DFT results

Within DFT (PBEsol), a tin atom occupying an indium lattice site (12-fold site) in ScPdIn$_{2}$ [C2/m] (substitution level 1/16) is found to have a DOS near E$_{F}$ (about ±0.4 eV) of 0.564 states/eV per atom. LiAg3Ru2O6 [C2/m] was studied in DFT (LDA) (remark: doubtful: the run may have ended in a false, metastable or unconverged electronic or spin state), where its DOS near E$_{F}$ (about ±0.4 eV) equals 0.731 states/eV per atom, its spin polarization around the Fermi energy equals -2.79 % and its maximum spin magnetic moment on a single atom equals 0.347 μB. Within optB88-vdW, a chlorine atom occupying a sulfur lattice site (site 2 of 3) in Ta$_{2}$PdS$_{6}$ [C2/m] (substitution level 1/18) is found to have a DOS near E$_{F}$ (about ±0.4 eV) of 0.169 states/eV per atom. Within v2-sregTM, a neutral Al vacancy (next to 6 Ag and 6 Al) in Ag4Al5 [C2/m] (27-atom cell) is found to have a DOS near E$_{F}$ (about ±0.4 eV) of 0.286 states/eV per atom. Within HLE17, a neutral vacancy on the palladium sublattice (site 1 of 3) in Pt$_{3}$Pd$_{5}$ [R$\bar{3}$m] (32-atom supercell) is found to have a DOS near E$_{F}$ (about ±0.4 eV) of 1.577 states/eV per atom. Within TM, ZrPtNi$_{2}$Pd$_{2}$ [Imm2] is found to have a DOS near E$_{F}$ (about ±0.4 eV) of 0.903 states/eV per atom. Within BEEF-vdW, CaScTiPt$_{2}$ [I$\bar{4}$m2] is found to have a DOS near E$_{F}$ (about ±0.4 eV) of 0.803 states/eV per atom. Ba$_{3}$LaFe$_{2}$O$_{9}$ [P$\bar{3}$m1] was studied in DFT (PBEsol), where its DOS near E$_{F}$ (about ±0.4 eV) equals 0.279 states/eV per atom, its spin polarization around the Fermi energy equals -74.19 % and its maximum spin magnetic moment on a single atom equals 1.942 μB. An antimony atom occupying a germanium lattice site (site 1 of 2) in Y$_{8}$Ge$_{5}$Te [I$\bar{4}$] (substitution level 1/10) was studied in r2SCAN+rVV10+SOC, where its DOS near E$_{F}$ (about ±0.4 eV) equals 0.706 states/eV per atom. Within GFN1-xTB (tight binding), a phosphorus atom occupying a selenium lattice site (site 3 of 7) in Zr$_{2}$Pt$_{2}$SSe$_{7}$ [P3m1] (substitution level 1/21) (remark: doubtful: it relaxed to a cell whose proportions differ from the given one's by over 8%) is found to have a DOS near E$_{F}$ (about ±0.4 eV) of 0.558 states/eV per atom. Bi substituting for Si (next to 6 Ni, 1 Ru and 6 Si) in RuNi3Si4 [R3] (1 in 16) was studied in DFT (r2SCAN), where its DOS near E$_{F}$ (about ±0.4 eV) equals 0.322 states/eV per atom. Within DFT (PBEsol), a neutral Rh vacancy in Mg5RhAg [P4/mmm] (28-atom cell) is found to have a DOS near E$_{F}$ (about ±0.4 eV) of 0.427 states/eV per atom. A silicon atom occupying an arsenic lattice site (site 2 of 2) in La$_{6}$GeAs$_{3}$S$_{2}$ [P$\bar{1}$] (substitution level 1/9) was studied in DFT (r2SCAN), where its DOS near E$_{F}$ (about ±0.4 eV) equals 0.245 states/eV per atom. MgLaSn [P$\bar{6}$2m] was studied in BEEF-vdW, where its DOS near E$_{F}$ (about ±0.4 eV) equals 0.796 states/eV per atom. AgZnBi [C2/m] was studied in DFT (r2SCAN), where its DOS near E$_{F}$ (about ±0.4 eV) equals 0.237 states/eV per atom. Within optB86b-vdW, MgHfFe$_{4}$ [F$\bar{4}$3m] is found to have a DOS near E$_{F}$ (about ±0.4 eV) of 0.876 states/eV per atom, a spin polarization around the Fermi energy of 0.85 % and a maximum spin magnetic moment on a single atom of 1.552 μB. Within r2SCAN+SOC, neutral interstitial boron in NbRh$_{2}$Cu [P4/mmm] (32-atom supercell) is found to have a DOS near E$_{F}$ (about ±0.4 eV) of 0.580 states/eV per atom. Within DFT (r2SCAN), Ca$_{4}$Cu$_{3}$Al [Pmm2] is found to have a DOS near E$_{F}$ (about ±0.4 eV) of 0.627 states/eV per atom. Within r2SCAN+rVV10, Ba$_{2}$SrZn$_{2}$Ga$_{2}$ [R$\bar{3}$m] is found to have a DOS near E$_{F}$ (about ±0.4 eV) of 0.786 states/eV per atom. Within DFT (PBEsol), a lead atom occupying a silver lattice site (13-fold site) in Ag$_{2}$Sn [P$\bar{6}$2m] (substitution level 1/18) is found to have a DOS near E$_{F}$ (about ±0.4 eV) of 0.321 states/eV per atom. Within sX-LDA, La$_{3}$YBi$_{2}$Sb$_{2}$ [Cmmm] is found to have a DOS near E$_{F}$ (about ±0.4 eV) of 0.135 states/eV per atom. Within hybrid DFT (HSE06), an iodine atom occupying a tellurium lattice site (site 3 of 4) in TiMo$_{3}$Te$_{8}$ [Pmm2] (substitution level 1/16) is found to have a DOS near E$_{F}$ (about ±0.4 eV) of 0.202 states/eV per atom. Within DFT (r2SCAN), a neutral vacancy on the tantalum sublattice (site 1 of 2) in Ti$_{2}$CrTa$_{3}$C$_{6}$ [C2/m] (24-atom supercell) is found to have a DOS near E$_{F}$ (about ±0.4 eV) of 0.281 states/eV per atom, a spin polarization around the Fermi energy of 29.40 %, a cell spin magnetic moment of 3.169 μB and a maximum spin magnetic moment on a single atom of 1.956 μB. Within SG4, Hf$_{3}$AlCN [P$\bar{3}$m1] (remark: doubtful: the average over energy may be far from the value at the Fermi level itself, and can even change the other way) is found to have a DOS near E$_{F}$ (about ±0.4 eV) of 0.345 states/eV per atom.